{"compound": "CH3CHOH(ads) on Ru(0001) (1.9 CH3C5H4/nm² preadsorbed)", "system": "1.59 nm² cell", "method": "optB88-vdW//rev-vdW-DF2", "remark": "the same calculation in rev-vdW-DF2 missed its lab check on clean surfaces; the clean surface's cell may differ in width", "change in adsorption energy from the clean surface (positive if weaker) [eV]": 0.12}
{"compound": "hydroxylated α-Al2O3(0001) slab bearing 15.3 bridging OH per square nanometer of surface", "system": "band of the antisymmetric N-C stretch of CH3 bonded to N (mixed with the bend of OH bonded to two Al; rock of CH3 bonded to N; one mode per cell) at the reacting site before the step O-H* + O-SiMe2(NMe2)* → (O)2SiMe2* + HNMe2 (earlier: SiMe2(NMe2)2 binds at O-H and loses NMe2 as HNMe2), 1.4 nm² cell", "method": "DFT-PBEsol", "remark": "not checked against measurements", "infrared intensity (per cell, field normal to the surface) [km/mol]": 1.0}
{"compound": "a-Ga2O3", "system": "O atom (of a hydroxyl; neighbours Ga at 1.83 Å (which has 4 O), Ga at 1.94 Å (4 O); H at 1.006 Å; 1.01 Å from the defect) at interstitial H (charge +1; as a hydroxyl; nearest metals Ga at 2.3 Å, Ga at 2.4 Å, Ga at 2.4 Å, Ga at 2.5 Å and Ga at 2.9 Å)", "method": "HSE06 on r2SCAN geometries", "remark": "such values missed their lab check; a learned potential made the glass", "quadrupole coupling C_Q of ¹⁷O [MHz]": 6.60, "field-gradient asymmetry η": 0.18}
{"compound": "H/Ge(100)-(2×1) with H-Ge-Ge-H dimers", "system": "etch step (*Ge)2(*GeH)Ge(OCH3) + H2O(g) → (*Ge)2Ge(OCH3)(OH) + *GeH2 (H2O breaking the Ge-Ge dimer bond), 1.28 nm² cell", "method": "rev-vdW-DF2//r2SCAN+rVV10", "remark": "not checked against measurements", "adsorption energy before reaction (negative if bound) [eV]": -0.40, "reaction energy (from the separated reactants to the product) [eV]": -0.07}
{"compound": "reaction IrO(MeCp)* → IrO* + (MeCp)* on Ir(100)", "method": "harmonic transition-state theory on RPBE//rev-vdW-DF2", "log10 of the backward rate constant in s⁻¹ (300 °C, per site at unit coverages)": -2.3}
{"compound": "4H-carborundum", "system": "Cl at the C position neighboring vanadium at the Si position, 4H polytype, charge +2, spin 1, on the quasi-cubic site of C and the quasi-cubic site of Si, about C3v symmetry, nucleus: Si with 4 C at 1.84 to 1.91 Å, 3.17 Å from the atom with the most spin, mean of 6 alike", "method": "DD-PBE0 on HSE06 geometries", "remark": "the isotropic part lacks core polarization", "isotropic ²⁹Si hyperfine coupling a [MHz]": -5.33, "axial ²⁹Si hyperfine coupling b (A∥ = a + 2b) [MHz]": -0.49}
{"compound": "H_i defect in amorphous In-Ga-Sn-Zn oxide (In:Ga:Sn:Zn = 2:1:1:2)", "system": "145-atom sample no. 5", "method": "DD-PBE0", "remark": "a learned potential made the glass; not checked against measurements", "transition level below conduction band (+1/-1, between each charge's most stable site, counting only the hydride at -1) [eV]": -0.79, "transition level below conduction band (+1/-1, between each charge's most stable site) [eV]": -0.24}
{"compound": "amorphous In-Ga-O with In:Ga = 1:2", "system": "O atom (bonded to 2 Ga; 1.65 Å from the defect) at interstitial H (charge +1; as a hydroxyl; nearest metals Ga at 2.4 Å, In at 2.8 Å, Ga at 2.8 Å, In at 3.0 Å and Ga at 3.1 Å)", "method": "DFT-r2SCAN", "remark": "such values missed their lab check; a learned potential made the glass", "quadrupole coupling C_Q of ¹⁷O [MHz]": 5.11, "field-gradient asymmetry η": 0.60}
{"compound": "β-trisilicon tetranitride", "space_group": "No. 176", "system": "K_Si center", "method": "DFT-HSE06", "remark": "a further charge may be stable", "highest stable charge [e]": 1, "lowest stable charge [e]": -3}
{"compound": "amorphous In-Zn-O with In:Zn = 2:1", "system": "O atom (bonded to 3 In and 1 Zn; 3.24 Å from the defect) at an O vacancy holding one H (charge +1; as H on metal; the missing O was bonded to 4 In; nearest metals In at 2.1 Å, In at 2.2 Å, In at 2.4 Å, In at 2.8 Å and Zn at 3.7 Å)", "method": "DFT-r2SCAN", "remark": "not checked against measurements; a learned potential made the glass; the structure isn't a minimum in HSE06; without the cell's charged background, about 0.2 eV higher per unit of positive charge; with the core hole its sign may differ", "initial-state O 1s binding-energy shift (relative to its element's mean in the defect-free film) [eV]": -0.30, "initial-state O 1s binding-energy shift (relative to the same atom without the defect) [eV]": 0.08}
{"compound": "one B atom on free-standing pristine monolayer 1H-WS2", "method": "transition-state theory on r2SCAN+rVV10", "remark": "not checked against measurements; bonds of the sheet break open; only between two bound sites, not for getting free; rough, by a factor of ten or more; no tunnelling", "log10 of the rate of crossing the barrier through the sheet in s⁻¹ (from where it lands, 25 °C)": 4.9, "log10 of the prefactor for crossing the barrier through the sheet in s⁻¹ (from where it lands, 25 °C)": 13.2, "log10 of the rate of crossing the barrier through the sheet in s⁻¹ (from where it lands, 400 °C)": 9.4, "log10 of the prefactor for crossing the barrier through the sheet in s⁻¹ (from where it lands, 400 °C)": 13.1}
{"compound": "O interstitial near the SiO2/Si3N4 interface", "system": "1.4 Å into the amorphous Si3N4 from interface 2, bonded to 2 Si at charge +2, bonded to 2 Si at charge -2", "method": "HISS", "remark": "one site in one model; its depth differs with its charge; the same calculation in HSE06 missed its lab check", "transition level above valence band of amorphous Si3N4 (0/-2) [eV]": 2.03}